Compound & Symmetry & Case & Theory & Result \\
\hline
Al$_{2}$Au$_{2}$MgBa & No. 164 & lanthanum atom occupying a barium lattice site (La$_\text{Ba}$), substituted fraction x = 1/9 & MS-B86bl & average DOS within approximately ±0.4 eV of the Fermi level 0.431 states/eV per atom \\
TiWCo3Al3 & P-4m2 & - & GGA-PBEsol & average DOS within approximately ±0.4 eV of the Fermi level 1.015 states/eV per atom; spin polarisation of the electronic states near the Fermi level 0.57 %; largest local spin magnetic moment μ$_{spin}$ 0.150 μ_B \\
SnGa$_{3}$Au$_{4}$Ba$_{2}$ & No. 115 & neutral gold vacancy (V$_\text{Au}$) (site 3 of 3), 30-atom host supercell & HSE06 hybrid DFT & average DOS within approximately ±0.4 eV of the Fermi level 0.429 states/eV per atom \\
Ni$_{5}$MnP & No. 123 & platinum atom occupying a nickel lattice site (Pt$_\text{Ni}$) (11-fold site), substituted fraction x = 1/20 & HSE06 hybrid DFT & average DOS within approximately ±0.4 eV of the Fermi level 0.289 states/eV per atom; spin polarisation of the electronic states near the Fermi level -8.15 %; total spin moment m$_{s}$ of the cell 23.81 μ_B; largest local spin magnetic moment μ$_{spin}$ 4.185 μ_B \\